DFT results

At the RPBE//r²SCAN+rVV10 level, the reaction Ru(EtCp)(NC4H4) → Ru(NC4H4)* + EtCp* (Ru(EtCp)(NC4H4) = (ethylcyclopentadienyl)(pyrrolyl)ruthenium) on bare (100) face of TiN (1.16 nm² of surface per supercell) (remark: r2SCAN+rVV10 missed its lab check on barriers; a lower, reacted state exists; crowded by its periodic images) shows an activation barrier (from the adsorbed state) of 2.17 eV.

At the transition-state theory on rev-vdW-DF2//r²SCAN+rVV10 level, the reaction O-H* + MoCl5 → O-MoCl4* + HCl on Si(100)-(2×1), with one OH and one H on each dimer, and every OH on the same side of the row (1.18 nm² cell, gas at 10 Pa) (remark: this method missed its lab check on sticking probabilities; a lower, reacted state exists; other bonds change too) shows a log10 of the reverse rate constant in s⁻¹ (250 °C) of 11.4 and a log10 of the reaction probability per collision (250 °C) of 0.0.

At the rev-vdW-DF2//r²SCAN+rVV10 level, the reaction C4H9S* → C4H8 + SH* at a full inhibitor layer of butanethiol (bound by BuSH → C4H9S* + ½ H2; 7.0 per nm²) on clean Rh(111) (0.99 nm² of surface per supercell) (remark: r2SCAN+rVV10 missed its lab check on layers' densities and losses; its electronic state is in doubt; r2SCAN+rVV10's magnetism here may be an artefact) shows a reaction energy (to the adsorbed products) of 0.65 eV, a reaction energy (to the separated products) of 1.03 eV and a desorption energy of the gaseous product of 0.37 eV.

At the rev-vdW-DF2//r²SCAN+rVV10 level, the reaction [C7H8N]* + HfCl4 → Cl* + [C7H8N]HfCl3 at a full inhibitor layer of p-toluidine (bound by toluidine → C7H8N* + ½ H2; 4.0 per nm²) on clean Cu(111) (1.48 nm² of surface per supercell) (remark: not checked against measurements; the top may be a constrained point on the way into the layer) shows a transition-state energy (relative to the separated reactants) of 0.31 eV.

At the r²SCAN+rVV10 level, the reaction O-[C4H12NSi]* + Hf(OiPr)4 → O-Hf(OiPr)3* + [C4H12NSi]OiPr (Hf(OiPr)4 = tetraisopropoxohafnium) at a full inhibitor layer of bis(dimethylamino)dimethylsilane (bound by SiMe2(NMe2)2 + H* → SiC4H12N* + C2H7N; 1.7 per nm²) on amorphous HfO₂ with 6.7×10¹⁴ OH/cm² (1.19 nm² of surface per supercell) (remark: one patch of a glass that a learned potential made) shows a Bader charge of the reacting Si atom at the transition state of 3.06 e and a Bader charge of the reacting Hf atom at the transition state of 2.68 e.

At the r²SCAN+rVV10 level, (cyclopentadienyl)tris(dimethylamido)hafnium adsorbed on a full inhibitor layer of butyltrihydroxysilane (bound by Si(nBu)(OH)3 → SiC4H11O3* + ½ H2; 5.1 per nm²), less one molecule per cell, on clean Ru(0001) (1.57 nm² of surface per supercell) (remark: not checked against measurements; the reference layer relaxed to a lower form) shows a molecular adsorption energy (negative if bound) of -0.73 eV.

According to optB88-vdW//r²SCAN+rVV10, the reaction MoO2Cl2 → MoO2Cl2* (between the inhibitors) at a full inhibitor layer of butanethiol (bound by BuSH → C4H9S* + ½ H2; 6.5 per nm²), less one molecule per cell, on bare (110) face of NiAl (0.92 nm² of surface per supercell) (remark: not checked against measurements; the adsorbed precursor is ionized, so this holds only at about one per cell; the reference layer relaxed to a lower form; the top may be a constrained point on the way into the layer) has an activation barrier (from the adsorbed state) of 0.85 eV.

According to transition-state theory on r²SCAN+rVV10, the reaction C4H7O2* + H2O → nPrCOOH + OH* at a full inhibitor layer of butanoic acid (bound by nPrCOOH + OH* → C4H7O2* + H2O; 3.4 per nm²) on amorphous SiO₂ with 4.1×10¹⁴ OH/cm² (cell footprint 1.45 nm², gas pressure set to 10 Pa) (remark: this method missed its lab check on layers' densities and losses; a higher saddle may lie on the way; one patch of a glass that a learned potential made; the loss may only thin the layer; the slab has a lower form) has a log10 of the net rate per site in s⁻¹, ignoring competing reactions (150 °C) of -4.8, a log10 of the net rate per site in s⁻¹, ignoring competing reactions (250 °C) of -3.8, a log10 of the net rate per site in s⁻¹, ignoring competing reactions (350 °C) of -3.1 and a log10 of the net rate per site in s⁻¹, ignoring competing reactions (450 °C) of -2.6.

According to transition-state theory on rev-vdW-DF2//r²SCAN+rVV10, the reaction Mo(NMe2)3* + H2 → MoH(NMe2)2* + HNMe2 on wurtzite CoO(0001) with 5.7 bridging OH per nm² (a model of cobalt's native oxide), carrying the product of O-H* + Mo(NMe2)4 → O-Mo(NMe2)3* + HNMe2 (cell footprint 1.40 nm², gas pressure set to 10 Pa) (remark: not checked against measurements; a higher saddle may lie on the way; its electronic state is in doubt; the precursor's own reaction is doubtful; the reference surface relaxed to a lower form; this method nearly closes the oxide's gap) has a log10 of the net rate per site in s⁻¹, ignoring competing reactions (150 °C) of -3.4, a log10 of the net rate per site in s⁻¹, ignoring competing reactions (250 °C) of -2.2, a log10 of the net rate per site in s⁻¹, ignoring competing reactions (350 °C) of -1.4 and a log10 of the net rate per site in s⁻¹, ignoring competing reactions (450 °C) of -0.8.

According to transition-state theory on rev-vdW-DF2//r²SCAN+rVV10, the reaction O-H* + Ru(EtCp)(dmpd) → O-Ru(dmpd)* + EtCpH (Ru(EtCp)(dmpd) = (2,4-dimethylpentadienyl)(ethylcyclopentadienyl)ruthenium) on hydroxylated m-ZrO₂(1̄11) with 4.5 bridging OH/nm² (cell footprint 1.33 nm², gas pressure set to 10 Pa) (remark: this method missed its lab check on sticking probabilities; crowded by its periodic images) has a log10 of the rate constant of the reaction from the adsorbed state in s⁻¹ (250 °C) of -1.6.

According to transition-state theory on HSE06-D3(BJ)//r²SCAN+rVV10, the reaction [C7H5O2]* + MoO2Cl2 → Cl* + [C7H5O2]MoO2Cl at a full inhibitor layer of benzoic acid (bound by PhCOOH + NH2* → C7H5O2* + NH3; 4.3 per nm²), less one molecule per cell, on amorphous Si₃N₄ with 4.3×10¹⁴ cm⁻² NH₂ and 4.3×10¹⁴ cm⁻² NH (cell footprint 1.16 nm², gas pressure set to 10 Pa) (remark: not checked against measurements; an unconfirmed saddle; its edge-sharing tetrahedra may be unusually reactive; one patch of a glass that a learned potential made; the slab has a lower form; with estimated vibrations) has a log10 of the rate constant of the reaction from the adsorbed state in s⁻¹ (400 °C) of -2.2.

At the transition-state theory on HSE06-D3(BJ)//r²SCAN+rVV10 level, HfCl4 adsorbed on a full inhibitor layer of trimethoxy(propyl)silane (bound by Si(nPr)(OMe)3 + H* → SiC5H13O2* + CH4O; 2.0 per nm²), less one molecule per cell, on OH-terminated a-WO₃ (4.1 OH/nm²) as a model for tungsten native oxide (cell footprint 1.46 nm², gas pressure set to 10 Pa) (remark: not checked against measurements; one patch of a glass that a learned potential made; with estimated vibrations) shows a log10 of the equilibrium fractional coverage by the intact molecule, ignoring reactions (250 °C) of 0.0.

At the transition-state theory on optB88-vdW//r²SCAN+rVV10 level, the reaction [C6H6N]* + HfI4 → I* + [C6H6N]HfI3* at a full inhibitor layer of aniline (bound by aniline → C6H6N* + ½ H2; 2.7 per nm²) on clean W(110) (cell footprint 1.48 nm², gas pressure set to 10 Pa) (remark: not checked against measurements; from a constrained structure, not a true saddle; the top may be a constrained point on the way into the layer; with estimated vibrations) shows a Arrhenius activation energy of the reaction from the adsorbed state (250 °C) of 0.26 eV, a log10 of the rate constant of the reaction from the adsorbed state in s⁻¹ (250 °C) of 10.6, a log10 of the reverse rate constant in s⁻¹ (250 °C) of 7.1 and a log10 of the forward rate per site in s⁻¹, ignoring the reverse reaction (250 °C) of 3.9.

At the rev-vdW-DF2//r²SCAN+rVV10 level, the reaction Si-H* + HfCp(NMe2)3 → Si-NMe2* + HfH(C5H5)(NMe2)2 (HfCp(NMe2)3 = (cyclopentadienyl)tris(dimethylamido)hafnium) on 4H-SiC(0001), with one H on each top Si atom (0.98 nm² cell) (remark: not checked against measurements; on the hexagonally stacked one of this polytype's two terraces) shows a reaction energy (from the separated reactants to the adsorbed products) of 0.15 eV, a reaction energy (from the separated reactants to the separated products) of 0.76 eV and a desorption energy of the gaseous product of 0.61 eV.

At the transition-state theory on rev-vdW-DF2//r²SCAN+rVV10 level, the reaction O-H* + HfCl4 → O-HfCl3* + HCl at a full inhibitor layer of butanethiol (bound by BuSH + OH* → C4H9S* + H2O; 5.8 per nm²) on hydroxylated hexagonal La₂O₃(0001) (10.0 OH/nm²) (cell footprint 1.20 nm², gas pressure set to 10 Pa) (remark: not checked against measurements; a higher saddle may lie on the way; from a constrained structure, not a true saddle; other bonds change too; the slab has a lower form; the surface has many forms, and lower ones may exist; with estimated vibrations) shows a Arrhenius activation energy of the reaction from the adsorbed state (250 °C) of 2.25 eV, a log10 of the rate constant of the reaction from the adsorbed state in s⁻¹ (250 °C) of -9.5 and a log10 of the reaction probability per collision (250 °C) of -24.1.

According to r²SCAN+rVV10, acetic acid adsorbed on distorted cubic TaN(100), bare (1.54 nm² of surface per supercell) (remark: not checked against measurements; a structure isn't fully relaxed; the ideal slab's distortion is peculiar to this cell) has a molecular adsorption energy (negative if bound) of -1.80 eV.

According to rev-vdW-DF2//r²SCAN+rVV10, H2 adsorbed on amorphous MoO3 with 4.1 OH per nm² (a model of molybdenum's native oxide), carrying the product of O-H* + Ru(dmpd)2 → O-Ru(dmpd)* + Hdmpd (1.46 nm² cell) (remark: not checked against measurements; one patch of a glass that a learned potential made; the precursor's own reaction is doubtful) has a molecular adsorption energy (negative if bound) of -0.13 eV.

According to transition-state theory on HSE06-D3(BJ)//r²SCAN+rVV10, the reaction Mo(MeCp)(CO)2(NO) → Mo(MeCp)(CO)(NO)* + CO (Mo(MeCp)(CO)2(NO) = dicarbonyl(methylcyclopentadienyl)(nitrosyl)molybdenum) on amorphous Ta₂O₅ with 4.7×10¹⁴ OH/cm² (cell footprint 1.27 nm², gas pressure set to 10 Pa) (remark: r2SCAN+rVV10 missed its lab check on sticking probabilities; one patch of a glass that a learned potential made; other bonds change too; the slab has a lower form; with estimated vibrations) has a log10 of the rate constant of the reaction from the adsorbed state in s⁻¹ (250 °C) of -2.5.

According to transition-state theory on r²SCAN+rVV10, the reaction Ge-H* + Si2H6 → Ge-SiH3* + SiH4 on Ge(100)-(2×1) with two H per dimer, one on each dimer atom (cell footprint 1.28 nm², gas pressure set to 10 Pa) (remark: this method missed its lab check on sticking probabilities; other bonds change too; with estimated vibrations) has a log10 of the net rate per site in s⁻¹, ignoring competing reactions (150 °C) of -18.7, a log10 of the net rate per site in s⁻¹, ignoring competing reactions (250 °C) of -14.7, a log10 of the net rate per site in s⁻¹, ignoring competing reactions (350 °C) of -12.0 and a log10 of the net rate per site in s⁻¹, ignoring competing reactions (450 °C) of -10.1.

According to rev-vdW-DF2//r²SCAN+rVV10, Mo(CO)6 adsorbed on a full inhibitor layer of N,N-dimethylaniline (bound by PhNMe2 → C8H10N* + ½ H2; 2.0 per nm²), less one molecule per cell, on clean Mo(110) (1.54 nm² of surface per supercell) (remark: not checked against measurements; the adsorbed molecule has taken so much charge that it has all but reacted) has a molecular adsorption energy (negative if bound) of -5.01 eV.

According to r²SCAN+rVV10, MoCl5 adsorbed on a full inhibitor layer of pinacolborane (bound by HBpin + H* → BC6H12O2* + H2; 2.7 per nm²), less one molecule per cell, on amorphous Al2O3 with 7.2 OH per nm² (1.11 nm² cell) (remark: one patch of a glass that a learned potential made; the slab has a lower form) has a shortest distance from the molecule's Cl to the surface's H of 2.44 Å, a shortest distance from the molecule's Mo to the surface's O of 2.24 Å, a height of the precursor's Mo above the undisturbed layer's top heavy atom of -1.3 Å and a net Bader charge of the adsorbed molecule of -0.14 e.

At the r²SCAN+rVV10 level, the reaction MoCl5 → MoCl4* + Cl* at a full inhibitor layer of butylphosphonic acid (bound by BuPO3H2 → PC4H10O3* + ½ H2; 4.8 per nm²), less one molecule per cell, on clean Pt(111) (1.67 nm² of surface per supercell) (remark: not checked against measurements; the reference layer relaxed to a lower form) shows a transition-state energy (relative to the separated reactants) of -1.42 eV, an activation barrier (from the adsorbed state) of 0.63 eV, a shift of the transition-state energy by the inhibitor (inhibited less uninhibited surface, each at its best site) of 1.68 eV and a reaction energy (from the separated reactants to the adsorbed products) of -2.26 eV.

According to optB88-vdW//r²SCAN+rVV10, the reaction O-H* + Ru(EtCp)2 → O-Ru(EtCp)* + EtCpH (Ru(EtCp)2 = bis(ethylcyclopentadienyl)ruthenium) at a full inhibitor layer of pyridine (bound by pyridine → pyridine*; 1.9 per nm²), less one molecule per cell, on disordered RuO₂/Ru(0001) with 3.8 OH nm⁻², a stand-in for ruthenium's native oxide (1.57 nm² of surface per supercell) (remark: not checked against measurements; its electronic state is in doubt; one patch of a glass that a learned potential made) has a transition-state energy (relative to the separated reactants) of 0.16 eV, an activation barrier (from the adsorbed state) of 1.83 eV, a shift of the transition-state energy by the inhibitor (inhibited less uninhibited surface, each at its best site) of 0.06 eV, a reaction energy (from the separated reactants to the adsorbed products) of -0.36 eV and a reaction energy (from the separated reactants to the separated products) of 0.98 eV.